First-principles data

Ti2CoPd (Cmmm)
functional: SevenNet-l3i5 (machine-learned potential)
bulk modulus: 137 GPa

RbKPdC2 (P3m1), N substituting for C (site 2 of 2), 1 in 12
functional: r2SCAN
lattice constant a: 5.282 Å
lattice constant c: 5.240 Å
mean distance from the doped site to its nearest neighbour: 1.202 Å
change in volume per atom: 0.373 %

Mg2C (Fm-3m), (110) surface, 15.3 Å film
functional: r2SCAN
electron affinity: 3.15 eV

Sr2ScZrO6 (P21/c), neutral Zr vacancy, 40-atom cell
functional: HSE06
density of states within about 0.4 eV of the Fermi level: 0.683 states/eV per atom

BiSb2GaTe6 (P1), atomically thin sheet, layer count 2
functional: HSE06
remark: doubtful: this k-mesh is coarse for a metal
ionization potential: 5.37 eV

Heusler Co2MnGa, Ru on the Mn site, 1 out of 8
functional: PBEsol
density of states within about 0.4 eV of the Fermi level: 0.664 states/eV per atom
spin polarisation near the Fermi level: 47.76 %
net spin moment of the cell: 33.45 μB
largest spin moment on one atom: 2.707 μB

Y2ScAg (110) surface (P4/mmm), 9.9 Å thin film
functional: r2SCAN+rVV10
computed band gap: 0.00 eV

Zr2ZnIn (I4/mmm), (100) surface, 10.8 Å film
functional: r2SCAN
mean distance to the nearest neighbour: 2.977 Å
distance between the film's outermost nuclei: 9.017 Å
shortest distance between two atoms: 2.936 Å

FrTlCl3, (110)-oriented slab, thickness: approx. 8 Å
functional: HSE06
computed smallest direct gap: 3.134 eV

Rh3BSn (I4/mcm), Ga on the Sn site, 1 out of 6
functional: optB88-vdW
density of states within about 0.4 eV of the Fermi level: 0.542 states/eV per atom

BaZrGeO5 (C2/c), Sb on the Ge site, 1 out of 4
functional: MACE-MPA-0 (machine-learned potential)
substitution energy: 1.91 eV

4H-SnS2, Rh on the Sn site, 1 out of 8
functional: r2SCAN+rVV10
lattice constant a: 3.660 Å
lattice constant c: 11.40 Å
mean distance from the doped site to its 6 nearest neighbours: 2.389 Å
change in volume per atom: -4.571 %